According to LDA, the (100) surface of LaCu2GaGe in P4/nmm (6.3 Å film) (remark: doubtful) has a density of states within about 0.2 eV of the Fermi level of 0.639 states/eV per atom.
According to AM05, Sn₃Co₂Y₃ (010) in C2/m, #12 (4.3 Å film) has a density of states within about 0.2 eV of the Fermi level of 0.787 states/eV per atom.
According to vdW-DF, Al₂GaMg₂ (100) in P2/m, #10 (13.0 Å film) has a density of states within about 0.2 eV of the Fermi level of 0.403 states/eV per atom.
According to r2SCAN, PtCo₂Te₆ (112̄0) in P3̄1m, #162 (10.0 Å film) has a density of states within about 0.2 eV of the Fermi level of 0.714 states/eV per atom.
According to HSE06, Zn₂Zr₃La₂ (112̄0) in R3m, #160 (12.7 Å film) has a density of states within about 0.2 eV of the Fermi level of 0.682 states/eV per atom.
According to PBEsol, Cd₂AgCe in Fm3̄m, #225 has a density of states within about 0.2 eV of the Fermi level of 2.271 states/eV per atom, a mean Fermi velocity of 1.145 10⁵ m/s, a spin polarisation near the Fermi level of 76.84 % and a largest spin moment on one atom of 0.675 μB.
According to HSE06, In2AlN2As in Imm2 has a density of states within about 0.2 eV of the Fermi level of 0.017 states/eV per atom.
At the rev-vdW-DF2 level, the (10-10) surface of TaMoSi in P-62m (6.0 Å film) shows a density of states within about 0.2 eV of the Fermi level of 0.648 states/eV per atom.
At the r2SCAN level, ZnPt₂RhSc₄ (101̄0) in R3̄m, #166 (5.3 Å film) shows a density of states within about 0.2 eV of the Fermi level of 0.767 states/eV per atom.
At the r2SCAN+D4 level, AlZn₂Ba (112̄0) in R3m, #160 (8.7 Å film) (remark: doubtful) shows a density of states within about 0.2 eV of the Fermi level of 0.413 states/eV per atom.
According to LDA, the (001) surface of Nb2Ru in I4/mmm (19.1 Å film) has a density of states within about 0.2 eV of the Fermi level of 1.321 states/eV per atom.
At the r2SCAN level, InCuNi₂ (100) in I4̄m2, #119 (5.6 Å film) shows a density of states within about 0.2 eV of the Fermi level of 0.970 states/eV per atom.